Formula; Case; Theory; Remark; Ru-F bond length in the transition state (breaking bond) [Å]; Imaginary frequency of the transition state (magnitude, rigid slab) [cm-1]; net adsorbate charge at the transition state from Bader analysis [e]; ΔE_ZPE‡ for the forward reaction [eV]
loss of one F atom from adsorbed RuOF4 to the Ru(0001) surface, leaving RuOF3* and F*, at a boron precoverage of 23.6 atoms per nm²; 1.02 nm² cell; rev-vdW-DF2; "the layer has a lower arrangement that the search missed; the search may have missed a lower arrangement of the layer"; 2.49; 39; -2.52; 0.00